Simulation summary

Task: estimate the HSE06 result for BrClGePr2 (P3m1, #156) (remark: 4f levels left out).
Answer: calculated least direct gap 0.77 eV

Q: What does HSE06 give for Br2F4RuTl2 (P-1, #2)?
A: The calculated least direct gap is 1.74 eV.

Q: What does r2SCAN give for CuCdPtO4 (Imma)?
A: The calculated least direct gap is 1.33 eV and the calculated band gap with spin-orbit coupling is 1.19 eV.

Task: estimate the HSE06 result for CuCo2F9 (C2).
Answer: calculated least direct gap 3.02 eV